{"compound": "monoclinic InAl2NP2", "space_group": "Cm", "method": "PBEsol", "speed of sound (shear waves, polycrystal) [km s⁻¹]": 3.586, "Debye temperature ΘD from the average sound velocity [K]": 455.5}
{"compound": "tetragonal CsCaBrCl2", "space_group": "P4/mbm", "method": "PBEsol", "speed of sound (shear waves, polycrystal) [km s⁻¹]": 1.956, "Debye temperature ΘD from the average sound velocity [K]": 204.1}
{"compound": "triclinic TlPS2TeSe", "space_group": "P1", "method": "PBEsol", "speed of sound (shear waves, polycrystal) [km s⁻¹]": 1.369, "Debye temperature ΘD from the average sound velocity [K]": 150.0}
{"compound": "Mg2ScWO6", "space_group": "C2/m", "method": "PBEsol", "speed of sound (shear waves, polycrystal) [km s⁻¹]": 3.932, "Debye temperature ΘD from the average sound velocity [K]": 588.1}
{"compound": "triclinic Y5ScWO12", "space_group": "P1", "method": "PET-MAD-S 1.6 (machine-learned potential)", "speed of sound (shear waves, polycrystal) [km s⁻¹]": 3.509, "Debye temperature ΘD from the average sound velocity [K]": 493.6}
{"compound": "GeSi4C5", "space_group": "R3m", "method": "PBEsol", "speed of sound (shear waves, polycrystal) [km s⁻¹]": 6.830, "Debye temperature ΘD from the average sound velocity [K]": 1018}
{"compound": "monoclinic YCuS2", "space_group": "P2/m", "method": "PBEsol", "speed of sound (shear waves, polycrystal) [km s⁻¹]": 2.853, "Debye temperature ΘD from the average sound velocity [K]": 351.0}
{"compound": "monoclinic Mg2Cd2ZnS5", "space_group": "Cm", "method": "HSE06", "speed of sound (shear waves, polycrystal) [km s⁻¹]": 2.478, "Debye temperature ΘD from the average sound velocity [K]": 290.6}
{"compound": "monoclinic In2Ga2N3As", "space_group": "Cm", "method": "PBEsol", "speed of sound (shear waves, polycrystal) [km s⁻¹]": 2.636, "Debye temperature ΘD from the average sound velocity [K]": 349.6}
{"compound": "tetragonal InGaAl2Sb4", "space_group": "P-4m2", "method": "PBEsol", "speed of sound (shear waves, polycrystal) [km s⁻¹]": 2.331, "Debye temperature ΘD from the average sound velocity [K]": 247.9}
{"compound": "ScSn2TaO6", "space_group": "Amm2", "method": "r2SCAN", "speed of sound (shear waves, polycrystal) [km s⁻¹]": 2.482, "Debye temperature ΘD from the average sound velocity [K]": 344.6}
{"compound": "monoclinic Sc2SSe2", "space_group": "C2/m", "method": "PBEsol", "speed of sound (shear waves, polycrystal) [km s⁻¹]": 3.004, "Debye temperature ΘD from the average sound velocity [K]": 352.4}
{"compound": "orthorhombic HfZrV2Sn2", "space_group": "Cmcm", "method": "HSE06", "speed of sound (shear waves, polycrystal) [km s⁻¹]": 2.140, "Debye temperature ΘD from the average sound velocity [K]": 268.4}
{"compound": "orthorhombic Fr2MgTe2", "space_group": "Ibam", "method": "PBEsol", "speed of sound (shear waves, polycrystal) [km s⁻¹]": 1.001, "Debye temperature ΘD from the average sound velocity [K]": 94.06}
{"compound": "AgCu3", "space_group": "Pmmm", "method": "PBEsol", "speed of sound (shear waves, polycrystal) [km s⁻¹]": 2.095, "Debye temperature ΘD from the average sound velocity [K]": 300.9}
{"compound": "orthorhombic In2GaNAs2", "space_group": "Imm2", "method": "PBEsol", "speed of sound (shear waves, polycrystal) [km s⁻¹]": 2.356, "Debye temperature ΘD from the average sound velocity [K]": 282.7}
{"compound": "cubic Ru4AlGa3", "space_group": "Im-3m", "method": "PET-OMAD-S (machine-learned potential)", "speed of sound (shear waves, polycrystal) [km s⁻¹]": 3.039, "Debye temperature ΘD from the average sound velocity [K]": 427.0}
{"compound": "In2Ga3P5", "space_group": "R3m", "method": "PBEsol", "speed of sound (shear waves, polycrystal) [km s⁻¹]": 3.062, "Debye temperature ΘD from the average sound velocity [K]": 360.9}
{"compound": "monoclinic Au4SnSiBi4", "space_group": "Pm", "method": "PET-OMAD-S (machine-learned potential)", "speed of sound (shear waves, polycrystal) [km s⁻¹]": 0.876, "Debye temperature ΘD from the average sound velocity [K]": 101.4}
{"compound": "tetragonal GaAl4P2As3", "space_group": "I-4m2", "method": "PBEsol", "speed of sound (shear waves, polycrystal) [km s⁻¹]": 3.480, "Debye temperature ΘD from the average sound velocity [K]": 412.6}
{"compound": "orthorhombic AlB4P4Sb", "space_group": "Imm2", "method": "r2SCAN", "speed of sound (shear waves, polycrystal) [km s⁻¹]": 5.468, "Debye temperature ΘD from the average sound velocity [K]": 735.7}
{"compound": "rhombohedral Ni2ZrTiO6", "space_group": "R3", "method": "rigid-ion Morse (force field)", "speed of sound (shear waves, polycrystal) [km s⁻¹]": 3.733, "Debye temperature ΘD from the average sound velocity [K]": 557.7}
{"compound": "tetragonal CrCu8", "space_group": "I4/mmm", "method": "PBEsol", "speed of sound (shear waves, polycrystal) [km s⁻¹]": 2.521, "Debye temperature ΘD from the average sound velocity [K]": 371.8}
{"compound": "orthorhombic GaAlNAs", "space_group": "Pmn21", "method": "PBEsol", "speed of sound (shear waves, polycrystal) [km s⁻¹]": 3.448, "Debye temperature ΘD from the average sound velocity [K]": 458.3}
{"compound": "triclinic PbB2ZrS5O", "space_group": "P1", "method": "SevenNet-l3i5 (machine-learned potential)", "speed of sound (shear waves, polycrystal) [km s⁻¹]": 1.910, "Debye temperature ΘD from the average sound velocity [K]": 230.4}
{"compound": "orthorhombic Pb2BiInS5", "space_group": "Cmc21", "method": "PBEsol", "speed of sound (shear waves, polycrystal) [km s⁻¹]": 1.700, "Debye temperature ΘD from the average sound velocity [K]": 195.9}
{"compound": "tetragonal Ga2MoWO8F2", "space_group": "P-4m2", "method": "PBEsol", "speed of sound (shear waves, polycrystal) [km s⁻¹]": 2.981, "Debye temperature ΘD from the average sound velocity [K]": 420.1}
{"compound": "tetragonal TiMnIr8", "space_group": "P4/m", "method": "PET-OMat-S (machine-learned potential)", "speed of sound (shear waves, polycrystal) [km s⁻¹]": 2.919, "Debye temperature ΘD from the average sound velocity [K]": 396.3}
{"compound": "monoclinic ScYAl2N4", "space_group": "P2/m", "method": "r2SCAN", "speed of sound (shear waves, polycrystal) [km s⁻¹]": 5.236, "Debye temperature ΘD from the average sound velocity [K]": 786.7}
{"compound": "rhombohedral Al7P4As3", "space_group": "R3m", "method": "PBEsol", "speed of sound (shear waves, polycrystal) [km s⁻¹]": 3.804, "Debye temperature ΘD from the average sound velocity [K]": 453.7}
{"compound": "orthorhombic PbGe5C2", "space_group": "Pmm2", "method": "PBEsol", "speed of sound (shear waves, polycrystal) [km s⁻¹]": 2.950, "Debye temperature ΘD from the average sound velocity [K]": 366.9}
{"compound": "orthorhombic MoW2Co", "space_group": "Ama2", "method": "EAM (force field)", "speed of sound (shear waves, polycrystal) [km s⁻¹]": 2.806, "Debye temperature ΘD from the average sound velocity [K]": 375.1}